DFT results

Calculations on Ta(110) with adsorbed SiF4 and no other surface species or termination layer (intact molecule, surface coverage 0.81 nm^-2) with vdW-DF2 (remark: at best metastable, as a reacted form is lower in r2SCAN+rVV10) yield a shortest F(adsorbate)-Ta(surface) bond length of 2.19 Å.